Computed values

formula; space group; method; result
Co₅Ir₃; #15; DFT (r2SCAN); "mean Bader charge (Co) 0.31 e; mean Bader charge (Ir) -0.52 e"
Zn₂P₄O₁₂·8H₂O; #2; DFT (r2SCAN); "mean Bader charge (Zn) 1.49 e; mean Bader charge (H) 0.63 e; mean Bader charge (P) 3.88 e; mean Bader charge (O) -1.43 e"
La4CrGa12; Im-3m; DFT (r2SCAN); "mean Bader charge (La) 1.33 e; mean Bader charge (Cr) 0.48 e; mean Bader charge (Ga) -0.48 e"
FrGaSeS; #2; r2SCAN+rVV10; "mean Bader charge (Fr) 0.84 e; mean Bader charge (Ga) 1.17 e; mean Bader charge (Se) -0.94 e; mean Bader charge (S) -1.07 e"
In₁₂Ga₃Sn; #47; DFT (r2SCAN); "mean Bader charge (In) 0.05 e; mean Bader charge (Ga) -0.14 e; mean Bader charge (Sn) -0.16 e"
K₂Mg₃Br₈; #12; r2SCAN+rVV10; "mean Bader charge (K) 0.85 e; mean Bader charge (Mg) 1.72 e; mean Bader charge (Br) -0.86 e"
C₁₂H₃₂CuF₂N₄O₄; #2; r2SCAN+rVV10; "mean Bader charge (N) -1.17 e; mean Bader charge (H) 0.24 e; mean Bader charge (Cu) 1.00 e; mean Bader charge (C) 0.21 e; mean Bader charge (O) -1.25 e; mean Bader charge (F) -0.81 e"
La₂CoNi₃Si₄; #115; DFT (r2SCAN); "mean Bader charge (La) 1.53 e; mean Bader charge (Co) -0.38 e; mean Bader charge (Ni) -0.52 e; mean Bader charge (Si) -0.28 e"
Lu(NO₃)(OH)₂; #4; r2SCAN+rVV10; "mean Bader charge (Lu) 2.28 e; mean Bader charge (N) 0.91 e; mean Bader charge (H) 0.60 e; mean Bader charge (O) -0.88 e"
BaSrAg₅Al₅; #38; DFT (r2SCAN); "mean Bader charge (Ba) 1.24 e; mean Bader charge (Sr) 1.40 e; mean Bader charge (Ag) -1.28 e; mean Bader charge (Al) 0.75 e"
Mg₆PtIn₃; #58; DFT (r2SCAN); "mean Bader charge (Mg) 1.43 e; mean Bader charge (Pt) -3.84 e; mean Bader charge (In) -1.59 e"
Ba₂NiTeO₆; #225; r2SCAN+U; "mean Bader charge (Ba) 1.60 e; mean Bader charge (Ni) 1.41 e; mean Bader charge (Te) 3.38 e; mean Bader charge (O) -1.33 e"
ErSnGe; #63; DFT (r2SCAN); "mean Bader charge (Er) 1.52 e; mean Bader charge (Sn) -0.50 e; mean Bader charge (Ge) -1.02 e"
TlHgCdCl₅; #15; r2SCAN+rVV10; "mean Bader charge (Tl) 0.78 e; mean Bader charge (Hg) 0.90 e; mean Bader charge (Cd) 1.24 e; mean Bader charge (Cl) -0.58 e"
CuSeS; #31; DFT (r2SCAN); "mean Bader charge (Cu) 0.61 e; mean Bader charge (Se) -0.12 e; mean Bader charge (S) -0.49 e"
CaMg₁₀Ag₂; #69; DFT (r2SCAN); "mean Bader charge (Ca) 1.33 e; mean Bader charge (Mg) 0.81 e; mean Bader charge (Ag) -2.75 e"
CsAlThTe₄; #11; r2SCAN+rVV10; "mean Bader charge (Cs) 0.80 e; mean Bader charge (Al) 2.01 e; mean Bader charge (Th) 2.06 e; mean Bader charge (Te) -1.22 e"
Zr₄ON; #15; DFT (r2SCAN); "mean Bader charge (Zr) 0.89 e; mean Bader charge (O) -1.52 e; mean Bader charge (N) -2.03 e"
Cu2MgSiSe2S2; C2; DFT (r2SCAN); "mean Bader charge (Cu) 0.47 e; mean Bader charge (Mg) 1.66 e; mean Bader charge (Si) 2.40 e; mean Bader charge (Se) -1.17 e; mean Bader charge (S) -1.33 e"
Rh₂SnP; #59; DFT (r2SCAN); "mean Bader charge (Rh) -0.32 e; mean Bader charge (Sn) 0.62 e; mean Bader charge (P) 0.01 e"
zircon GdVO₄; -; DFT (r2SCAN); "mean Bader charge (Gd) 2.25 e; mean Bader charge (V) 2.27 e; mean Bader charge (O) -1.13 e"
AgScP₂S₆; #163; r2SCAN+rVV10; "mean Bader charge (Ag) 0.46 e; mean Bader charge (Sc) 1.86 e; mean Bader charge (P) 1.32 e; mean Bader charge (S) -0.83 e"
La₂Mg₄CoCu; #38; DFT (r2SCAN); "mean Bader charge (La) 0.97 e; mean Bader charge (Mg) 0.92 e; mean Bader charge (Co) -2.98 e; mean Bader charge (Cu) -2.63 e"
Li₂Pb₂NpO₆; #147; r2SCAN+rVV10; "mean Bader charge (Li) 0.90 e; mean Bader charge (Pb) 1.28 e; mean Bader charge (Np) 2.82 e; mean Bader charge (O) -1.20 e"
La₂BiO₅; #5; DFT (r2SCAN); "mean Bader charge (La) 2.15 e; mean Bader charge (Bi) 2.15 e; mean Bader charge (O) -1.29 e"
PdBi4; P4/nbm; r2SCAN+rVV10; "mean Bader charge (Pd) -0.55 e; mean Bader charge (Bi) 0.14 e"
C₁₀H₁₀BrNS; #2; r2SCAN+rVV10; "mean Bader charge (C) 0.05 e; mean Bader charge (H) 0.10 e; mean Bader charge (N) -1.33 e; mean Bader charge (S) 0.50 e; mean Bader charge (Br) -0.75 e"
LaAg₂Si₂; #129; DFT (r2SCAN); "mean Bader charge (La) 1.58 e; mean Bader charge (Ag) -0.56 e; mean Bader charge (Si) -0.23 e"
SrAlO(BO3); Pccn; DFT (r2SCAN); "mean Bader charge (Sr) 1.67 e; mean Bader charge (Al) 2.57 e; mean Bader charge (B) 2.40 e; mean Bader charge (O) -1.66 e"
CsTl₂SbO₄; #31; r2SCAN+rVV10; "mean Bader charge (Cs) 0.85 e; mean Bader charge (Tl) 0.71 e; mean Bader charge (Sb) 2.74 e; mean Bader charge (O) -1.25 e"
Ca2Y3Si3O13; P63/m; DFT (r2SCAN); "mean Bader charge (Ca) 1.64 e; mean Bader charge (Y) 2.31 e; mean Bader charge (Si) 3.30 e; mean Bader charge (O) -1.55 e"
C₁₆H₁₆NO₂Ru; #2; r2SCAN+rVV10; "mean Bader charge (N) -1.30 e; mean Bader charge (H) 0.05 e; mean Bader charge (Ru) 0.79 e; mean Bader charge (C) 0.13 e; mean Bader charge (O) -1.22 e"